Calculated properties

TlInSe2 (#160) | r2SCAN+rVV10 | density: 7.43 g/cm³ | cohesion energy: 3.25 eV/atom [experimental value: TlInSe2 (tetragonal, I4/mcm): density = 7.18 g/cm³ (single crystal, 293 K)]
Cs2HgCdCl6 (Fm-3m) | r2SCAN+rVV10 | density: 4.54 g/cm³ | decomposition energy (negative if stable): 7 meV per atom | cohesion energy: 2.83 eV/atom
B2 ScAu | r²SCAN | density: 10.37 g/cm³ | decomposition energy (negative if stable): -61 meV per atom | cohesion energy: 4.58 eV/atom | DOS(E_F): 0.59 per eV per atom
Ba2Se2S (#109) | r2SCAN+rVV10 | density: 5.18 g/cm³ | decomposition energy (negative if stable): 24 meV per atom | cohesion energy: 4.53 eV/atom